Li5BiF8 (space group No. 12); DFT-r2SCAN (remark: doubtful); effective mass of electrons 1.29 m_e
Ag2ZnSiSSe3 (space group No. 8), -2.4% biaxial strain parallel to (100); DFT-HSE06; longest Se–neighbour distance in the first coordination sphere 2.664 Å; strain perpendicular to the (100) plane 2.147 %
W2MoGeC4 (space group No. 156); r²SCAN+rVV10; density of states within about 0.2 eV of the Fermi energy 0.480 states/eV per atom
BaZrSiO5 (space group No. 15); OFR2; heat of formation -3.20 eV atom⁻¹
BaRuGa3 (space group I4mm); optB88-vdW (remark: doubtful: it includes the strain energy of another functional's geometry); heat of formation -0.32 eV atom⁻¹
GaN (space group No. 160), -0.8% biaxial strain parallel to (0001); DFT-PBEsol; theoretical minimum direct energy gap 1.810 eV [experiment: unstrained GaN (P63mc): band gap = 3.4 eV (bulk)]
Ag2PbBr4 (space group No. 12), +0.75% biaxial strain parallel to (010); DFT-PBEsol (remark: without LO-TO splitting); maximum zone-center phonon frequency (no LO-TO splitting) 162 cm⁻¹
Ba3Mg3Pd3Zn2Cd (space group No. 8); MACE-MPA-0 (machine-learned potential); incompressibility 31 GPa
PtCoO2 (space group R-3m); vdW-DF-C09; mean magnitude of the group velocity on the Fermi surface 5.644 10⁵ m/s
InP, +2.4% strain applied along the [110] axis; r²SCAN0; theoretical minimum direct energy gap 2.106 eV [experiment: unstrained InP (F-43m): band gap = 1.35 eV (300 K)]
ordered Ge0.125Si0.875 (space group No. 35); SCAN+rVV10; heat of formation 0.12 eV atom⁻¹
In5Ga2As7 (space group No. 119); PET-OMAD-S (machine-learned potential); incompressibility 54 GPa
Rb2NaGaI4 (space group No. 10), under 4 GPa pressure; B3LYP; theoretical Eg 4.05 eV
Ag2SiS3 (space group No. 9); DFT-PBEsol; incompressibility 64 GPa
ordered Sn0.75Ge0.25S0.5Se1.5 (space group No. 156), +2.4% strain applied along the [1-100] axis; HSE06+D3(BJ); theoretical minimum direct energy gap 1.097 eV
Ba2ZrGeO6 (space group No. 225); G0W0+BSE; real part of the complex refractive index at 589 nm with excitonic effects 2.183
Hf3In2Al (space group P4/mmm); HSEsol; density of states within about 0.2 eV of the Fermi energy 0.529 states/eV per atom
ScTiSnN (space group No. 187); SevenNet-0 (machine-learned potential); volume 16.0 Å³/atom
HfTiTaSn (space group No. 99); PET-OMat-S (machine-learned potential); volume 19.7 Å³/atom
ScAuPtZn (space group F-43m); DFT-HSE06; heat of formation -0.85 eV atom⁻¹
NbPd6Sb (space group P4/mmm); DFT-HSE06; theoretical Eg 0.00 eV
BeZnGe2Sb4 (space group No. 82); DFT-r2SCAN; calculated density 5.454 g/cc; average distance from each atom to its closest neighbor 2.532 Å; length of lattice vector a 5.988 Å; length of lattice vector c 12.00 Å; mean Sb-site bond distance (CN = 4) 2.597 Å
Cs2PbZn2O4 (space group No. 12); M11; theoretical Eg 7.87 eV
NiSnO3 (space group No. 148), -1.5% strain applied along the [11-20] axis; DFT-HSE06; lowest Γ-point phonon frequency excluding acoustic modes (imaginary reported as negative) 150.0 cm⁻¹